Computed values

RPBE at r²SCAN's lattice gives a sulfur–carbon defect pair (S_O–C_Si) in alpha-quartz silicon dioxide (charge +1, C1 symmetry, local vibrational mode: the 2nd highest of 2) (remark: its lab check passed, but had no case like this) a harmonic wavenumber of 1410 cm-1.

r²SCAN+rVV10 predicts that a gain peak (mostly the Ge-H stretch of GeH bonded to Ge and Si) in the infrared difference spectrum (after less before, reacting groups only, field normal to the surface, 20 cm-1 line width) of the step GeH3* → GeH* + H2(g) (at the two atoms of one dimer (Ge-GeH3 and Ge-H)) on Si(001)-(2×1) surface terminated with hydrogen except at the reaction site (supercell cross-section 2.4 nm²) (remark: the product may have lower forms) has a harmonic wavenumber of 1806 cm-1.

ωB97X-D3(BJ) predicts that gaseous TaCl2Br⁺ (doublet, cation of: bromodichlorotantalum) has a harmonic wavenumber (mode 1 of 6 in ascending order) of 30 cm-1, a harmonic wavenumber (mode 2 of 6 in ascending order) of 84 cm-1, a harmonic wavenumber (mode 3 of 6 in ascending order) of 103 cm-1, a harmonic wavenumber (mode 4 of 6 in ascending order) of 328 cm-1, a harmonic wavenumber (mode 5 of 6 in ascending order) of 468 cm-1 and a harmonic wavenumber (mode 6 of 6 in ascending order) of 485 cm-1.

PBEsol predicts that the band of the bend of OH bonded to two Al (the lower in wavenumber of 2 such; 5 modes per cell) on hydroxylated α-Al2O3(0001), with 15.3 bridging OH per nm² (1.4 nm² cell) (remark: such values missed their lab check in r2SCAN+rVV10) has a harmonic wavenumber (intensity-weighted mean) of 699 cm-1.

PBEsol at r²SCAN's lattice predicts that Ge on Si's site next to interstitial H in beta-Si3N4 (space group P63/m) (charge +1, C1 symmetry, local vibrational mode: the 3rd highest of 4, a bend or wag of H across its bond to N) has a harmonic wavenumber of 1327 cm-1.

PBEsol gives the band of the rock of CH3 bonded to N (the 2nd highest in wavenumber of 3 such; one mode per cell) at the reacting site before the step NMe2* + H* → HNMe2 (earlier: HNMe2 dissociates at a bond to H) on clean Ru(0001) surface (supercell cross-section 1.0 nm²) (remark: such values missed their lab check in r2SCAN+rVV10) a harmonic wavenumber of 1060 cm-1.

r2SCAN gives a hydrogen–sulfur defect pair (H_i–S_O) in baddeleyite-type hafnium dioxide (charge +1, at a 3-fold site of O, C1 symmetry, local vibrational mode: the highest of 2, mainly a stretch of O-H) a harmonic wavenumber of 3557 cm-1, a harmonic wavenumber (D in place of the defect's H) of 2585 cm-1 and a harmonic wavenumber (¹⁸O in place of ¹⁶O at an O 0.97 Å from the defect's H) of 3546 cm-1.

PBEsol gives the band of the rock of CH2 bonded to C and N (mixed with the rock of CH3 bonded to C; the lower in wavenumber of 2 such; one mode per cell) at the reacting site after the step N-H* + Hf(NEtMe)4 → N-Hf(NEtMe)3* + HNEtMe on (NH2 + H)/AlN(10-10) at full coverage (one NH2 atop each surface Al, one H atop each surface N) (supercell cross-section 0.9 nm²) (remark: the product may have lower forms) a harmonic wavenumber of 779 cm-1.

r2SCAN gives a hydrogen–carbon defect pair (H_i–C_Ge) in Ge (germanium) (at the measured lattice, charge -1, C3v symmetry, local vibrational mode: the 2nd highest of 4, a bend or wag of H across its bond to C, 2-fold degenerate) a harmonic wavenumber of 1060 cm-1, a harmonic wavenumber (64-site cell, one k-point) of 1069 cm-1, a harmonic wavenumber (D in place of the defect's H) of 772 cm-1 and a harmonic wavenumber (¹³C in place of ¹²C at the defect's C) of 1058 cm-1.

PBEsol predicts that the band of the bend of SiH bonded to two C and Si (the lower in wavenumber of 2 such; one mode per cell) at the reacting site before the step CH3(g) + H* → CH4(g) (at a surface Si atom) on H-covered 3C-SiC(001)-2×1 (1.5 nm² cell) (remark: less sure, as it couples to atoms that were held) has a harmonic wavenumber of 616 cm-1.

RPBE at r²SCAN's lattice gives a hydrogen–calcium defect pair (H_i–Ca_Ga) in GaN (gallium(III) nitride) (charge 0, Cs symmetry, local vibrational mode: the 3rd highest of 4, a bend or wag of H across its bond to N) a harmonic wavenumber of 1016 cm-1.

PBEsol at r²SCAN's lattice predicts that a hydrogen–fluorine defect pair (H_i–F_O) in zircon-type ZrSiO4 (charge -1, C1 symmetry, local vibrational mode: the 3rd highest of 4, a bend or wag of H across its bond to Si, in a phonon gap) (remark: its lab check passed, but had no case like this) has a harmonic wavenumber of 794 cm-1.